DFT results

[DFT (r2SCAN)] MoTiN2 [Pmmn]: shear modulus μ = 216 GPa, elastic modulus (E) = 532 GPa
[DFT (r2SCAN)] TiScN2 [R-3m]: lowest principal value of ρ_e-ph at 300 K from the r2SCAN functional = 14.61 μΩ·cm, ratio of the largest to the smallest principal resistivity calculated with r2SCAN = 1.07, r2SCAN electron-phonon resistivity at 77 K in the Ziman approximation = 0.74 μΩ·cm, temperature coefficient of resistivity (TCR) due to electron-phonon scattering at 300 K, calculated with r2SCAN = 0.489 % per K, Drude mean free time of electrons at 300 K from the r2SCAN functional = 9.7 fs, r2SCAN plasma frequency = 5.74 eV
[r2SCAN+rVV10] BeCd4Te5 [I-4m2]: crystal density = 5.69 g/cm3, formation energy ΔE_cp relative to the most competing phases = 40 meV per atom, cohesive energy (E_coh) = 2.64 eV atom⁻¹
[PBEsol+DMFT at 600 K with no U on the anions] Co2CaSb2O8 [Cmc21], double counting: following, bands: pbesol, kelvin: 600, wavelength: 633: paramagnetic band gap in the DMFT optical calculation = 1.0 eV, DMFT-calculated reflectivity R at λ = 633 nm = 13 %, optical absorption coefficient α at λ = 633 nm (DMFT) = 1.0 per μm, photon energy at which an insulator's DMFT absorption coefficient reaches 5 μm⁻¹ = 2.8 eV, share of incident solar energy absorbed by a 200 nm thin film in DMFT = 21 %
[DFT (r2SCAN)] RuCuSe4 [P21/c]: shear modulus μ = 58 GPa, elastic modulus (E) = 147 GPa
[DFT (r2SCAN)] La3BaSbSi3O13 [P21]: K_0 = 78 GPa
[r2SCAN, from the optical spectrum] Ga5N4 [P3m1]: Drude plasma energy ħω_p = 3.03 eV
[DFT (r2SCAN)] NiF3 [Fd-3m]: maximum magnetic moment on an individual atom = 1.42 μB, μ_0M_s = 0.20 T, magnitude of the spin polarisation P at the Fermi energy = 68 %, energy by which FM order is favored over the best competing order = 4 meV per magnetic atom
[DFT-PBEsol] (10-11)-oriented Pt3Ti5 surface [P63/mcm]: vacuum work function = 3.89 eV
[hybrid DFT (HSE06)] HfSi2O3N2 [Pbam]: computed bandgap energy = 3.20 eV
[Boltzmann equation in r2SCAN, with Rh's mass set to 24.3] ZnRh2O4 [Fd-3m], temperature: 300, mass of: Rh, mass: 24.3: wave-like tunneling fraction of the lattice thermal conductivity at 300 K from the Boltzmann transport equation in r2SCAN with the mass of one element altered = 1.00 %, relative weight of four-phonon processes in the scattering of heat-conducting phonons at 300 K after changing the mass of one atomic species (r2SCAN Boltzmann transport) = 4.0 %, phonon mean free path at 50% cumulative lattice thermal conductivity at 300 K (BTE, r2SCAN, one element's mass changed) = 252.5 nm, BTE-calculated LTC along the a axis at 300 K using r2SCAN with one element assigned a different mass = 34.34 W/mK, b-axis lattice thermal conductivity at 300 K (BTE, r2SCAN) with the atomic mass of one element changed = 34.34 W/mK, r²SCAN Boltzmann transport lattice thermal conductivity κ_lat along c at 300 K with an artificial mass for one element = 34.34 W/mK
[DFT (r2SCAN)] (211)-oriented RhNb2B2 surface [P4/mnc]: γ_surf = 2.89 J m-2